{"formula": "film of In (101) on Ta2C (01−12) (anti-CdI2 structure)", "xc": "r2SCAN+rVV10", "work of separation [J/m²]": 2.86, "work of adhesion (at most twice the metal's surface energy) [J/m²]": 1.03, "contact angle [degrees]": 0, "spacing [Å]": 1.84}
{"formula": "hexagonal BN (0001) with a Ti (0001) overlayer", "xc": "r2SCAN+rVV10", "shortest distance across [Å]": 2.21, "interface dipole [eV]": 1.67}
{"formula": "WSTe/PtSSe vdW heterojunction", "xc": "HSE06 with r2SCAN's spin-orbit shift", "calculated lower sheet's gap [eV]": 2.11, "calculated upper sheet's gap [eV]": 1.65}
{"formula": "Bi (0001) with an Os (0001) overlayer", "xc": "r2SCAN+rVV10", "work of separation [J/m²]": 1.44, "shortest distance across [Å]": 2.89, "contact potential [eV]": 1.41}
{"formula": "TiS2 (0001) with a Ta (111) overlayer", "xc": "r2SCAN+rVV10", "remark": "this method failed a lab check: work of separation", "work of separation [J/m²]": 2.73}
{"formula": "Ru (0001)/Hf2N2S (0001) stack", "xc": "r2SCAN+rVV10 with HSE06 band edges", "remark": "this method failed a lab check: a barrier's change between two metals on one substrate", "electron barrier [eV]": 0.0353, "hole barrier [eV]": 1.71}
{"formula": "P63/mmc Zr(10-10) on P63/mmc MnTe(10-12)", "xc": "r2SCAN+rVV10", "shortest distance across [Å]": 2.71, "interface dipole [eV]": -0.344}
{"formula": "Fm-3m CsH(100) on R-3c Al2O3(01-12)", "xc": "r2SCAN+rVV10 with HSE06 band edges", "valence offset (film less substrate) [eV]": 2.78, "conduction offset (film less substrate) [eV]": -2.20}